First-principles data

crystal  space group  system  theory  remark  result
TiAl2  Pmmn  neutral Ti vacancy, 24-atom cell  PBEsol  -  DOS within ~0.4 eV of E<sub>F</sub> 0.717 states/eV per atom
Hf<sub>6</sub>CuZn<sub>5</sub>  C2/m  -  r2SCAN  -  DOS within ~0.4 eV of E<sub>F</sub> 0.641 states/eV per atom
IrRhNi<sub>2</sub>Al<sub>4</sub>(1 1 0) surface  P4/mmm  d<sub>slab</sub> = 4.1 Å  PBEsol  doubtful  DOS within ~0.2 eV of E<sub>F</sub> 0.495 states/eV per atom
HfCoNiGa(1 1 0) surface  F-43m  d<sub>slab</sub> = 8.5 Å  HSE06  -  DOS within ~0.2 eV of E<sub>F</sub> 0.321 states/eV per atom; DOS spin polarization near E<sub>F</sub> -8.28 %; largest local spin magnetic moment μ<sub>spin</sub> 1.744 Bohr magnetons
ZrTaIr<sub>2</sub>(1 1 0) surface  P4/mmm  d<sub>slab</sub> = 8.4 Å  HSE12s  -  vacuum work function 4.2 eV
As<sub>2</sub>Te<sub>3</sub>  -  neutral point defect Vac<sub>As</sub> in a sheet, 35-atom cell, As-rich growth conditions  WC  doubtful: it includes the strain energy of another functional's geometry  formation energy 2.1 eV
RbK₂Ag₃Sb₂  R3̄m  Zn atom occupying an Ag lattice site, 1 in 12  r2SCAN  doubtful  energy of substitution 0.8 eV
LiScAs<sub>2</sub>O<sub>7</sub>  C2  neutral point defect H<sub>i</sub>, supercell of 33 atoms  r2SCAN+D3(BJ)  -  M<sub>tot</sub> per cell 1 Bohr magnetons; largest local spin magnetic moment μ<sub>spin</sub> 0.161 Bohr magnetons